First-principles data

Crystal; Space group; Case; Theory; N(E) within ~0.4 eV of E_F [states/eV per atom]
Y3Ir7B2; C2/m; neutral Y vacancy (20-fold site), 36-atom cell; r2SCAN+SOC; 0.736